1. monoclinic ZrHfCa2Sb4 (P2/m, no. 10), neutral Hf-on-Zr antisite defect, 32-atom cell, chemical potentials of the pure elements: r2SCAN formation energy E_f 0.3 eV
2. (11-20)-oriented trigonal Zn4SSe3 surface (P3m1, no. 156), slab thickness = 5.9 Å: HISS calculated minimum direct band gap 3.807 eV